Calculated properties

the gas-phase dissociation AlMe2(acac)⁺ → AlMe(acac)⁺ + CH3, acac: acetylacetonato; ωB97M-V//ωB97X-D3(BJ) (remark: not checked against measurements); ΔE_diss(0 K) 0.58 eV
gas-phase dissociation SnF4(thf)⁺ (in loosely held pieces) → SnF4 + THF⁺, thf: tetrahydrofuran; ωB97M-V//ωB97X-D3(BJ) (remark: not checked against measurements); ΔE_diss(0 K) 0.26 eV
the gas-phase dissociation SiF(NCO)⁺ → SiF + NCO⁺; ωB97M-V//ωB97X-D3(BJ) (remark: not checked against measurements); ΔE_diss(0 K) 6.82 eV
gas-phase dissociation Ni(OH)(acac)⁻ → Ni(acac) + OH⁻, acac: acetylacetonato; ωB97M-V//ωB97X-D3(BJ) (remark: not checked against measurements); ΔE_diss(0 K) 2.97 eV